First-principles data

We ran r2SCAN ΔSCF on r2SCAN+rVV10 geometries on a surface Ru atom (bonded to 6 Al and 4 Ru, and to O and C of the adsorbate; 0.1 Å above the adsorbate-free surface's top heavy atom; one of 4 alike) beside intact adsorbed Cr(CO)6 on pristine RuAl (110) facet (θ = 1.00 nm⁻²) (remark: its lab check passed, but had no case like this; at best metastable, as a reacted form is lower) and found that its Ru 3d5/2 binding energy shift relative to the substrate peak is 0.33 eV, its initial-state component of the Ru 3d5/2 binding energy shift with respect to the substrate line is 0.36 eV and its final-state (screening) contribution to the Ru 3d5/2 binding energy shift from the substrate line is -0.03 eV.